Calculated properties

compound & space group & theory & result \\
\hline
Ra2BiI & Fd-3m & HSE06 & calculated electronic band gap 1.4 eV \\
Rb3As7 & R-3 & r2SCAN+rVV10 & formation energy from the elements -0.4 eV per atom \\